{"compound": "a-HfO2 with a surface OH coverage of 6.7 per nm²", "system": "reaction Hf(NMe2)4 → HfC8H24N4(H)* (in which the surface's O-H bond parts, with what it took from the surface in brackets; Hf(NMe2)4 = tetrakis(dimethylamido)hafnium) at a full inhibitor layer of 1,2-ethanedithiol (bound by ethanedithiol + OH* → C2H5S2* + H2O; 3.3 per nm²), A = 1.19 nm², P = 10 Pa", "method": "transition-state theory on r²SCAN+rVV10", "remark": "not checked against measurements; one patch of a glass that a learned potential made; other bonds change too; the product can fall back, so it assumes a further step that takes 1 s; with estimated vibrations", "base-10 logarithm of the per-site net rate in s⁻¹ at 150 °C, assuming no competing reactions": -7.0, "base-10 logarithm of the per-site net rate in s⁻¹ at 250 °C, assuming no competing reactions": -9.7, "base-10 logarithm of the per-site net rate in s⁻¹ at 350 °C, assuming no competing reactions": -11.5}